Calculated properties

* amorphous-phase ZnSnO3, reaction Sn-O + H2 → Sn-H + H-O of one molecule with one Sn-O bond, at one 2.11 Å bond picked for a low transition state, with the attacked Sn bonded to 6 O, and the leaving O to 1 Zn and 2 Sn at angles of 116° and 133° to the bond, before the molecule comes: r²SCAN+rVV10 (remark: a learned potential made the glass) atoms-in-molecules (AIM) charge on the Sn undergoing attack 2.56 e, leaving O Bader charge -1.29 e